Computed values

H2S·2HF (P1)
functional: r2SCAN+rVV10
E_form: -1.00 eV per atom

rhombohedral MgRb3Cs3F8 (R-3m)
functional: r²SCAN
E_form: -3.04 eV per atom

Ce3Th2PaN6 (C2/m)
functional: r²SCAN
E_form: -1.75 eV per atom

trigonal AuRh2Sr6 (P-31m)
functional: r²SCAN
E_form: -0.29 eV per atom

tetragonal Sn4Rh3NiCa2 (P-4m2)
functional: r²SCAN
E_form: -0.56 eV per atom

orthorhombic Al3Zn2Mg (Immm)
functional: r²SCAN
E_form: 0.00 eV per atom

tetragonal NiRh2Sb (I4/mmm)
functional: r²SCAN
E_form: -0.26 eV per atom

Ba2AuBi (P4/mmm)
functional: r2SCAN+rVV10
E_form: -0.93 eV per atom